First-principles data

Compound & Case & Method & Remark & Gas-phase electronic part of the Gibbs energy barrier at 25 °C [kJ/mol] & Continuum solvation part of the Gibbs energy barrier at 25 °C [kJ/mol] & Zero-point part of the Gibbs energy barrier at 25 °C [kJ/mol] & Thermal enthalpy part of the Gibbs energy barrier at 25 °C [kJ/mol] & Entropic (-TΔS) part of the Gibbs energy barrier at 25 °C [kJ/mol] \\
\hline
SiH2(GeH3)-H cluster modelling SiGe, with its Si-H bond oxidized by H2O2 + HF in aqueous solution & multi-step oxidation pathway, 3 extra explicit waters, 1 mol L⁻¹ pre-associated etchant & ωB97M-V/SMD//B3LYP-D4 & this method missed its lab check & 115.5 & -17.9 & -2.5 & 0.9 & 45.0 \\
aqueous cleavage of the Ge-Si bond of GeH2-Si on an edge of a ten-atom cage cut from silicon and capped with H, as on a (100) face, with Si elsewhere (a cluster model of SiGe) by OH⁻ & 1 M etchant, +3 explicit H2O, direct reaction, no adduct formed & ωB97M-V/SMD//B3LYP-D4 & this method missed its lab check; ωB97M-V's barriers for Ge and SiGe are far above those from measured etch rates & -26.8 & 90.8 & -3.4 & -0.6 & 56.3 \\